V2S (P4/nmm) by r²SCAN+D3(BJ) → electronic density of states near the Fermi level (within about 0.4 eV) 0.674 states/eV per atom
YFe2BSi (I4mm) by PBEsol (remark: doubtful: it relaxed to a cell whose proportions differ from the given one's by over 8%) → incompressibility 139 GPa
Hf2VGe2 (P4/mbm) by mBEEF → V/N 17 Å³ per atom
Y2TeS (P6_3/mmc) by r2SCAN → V/N 25 Å³ per atom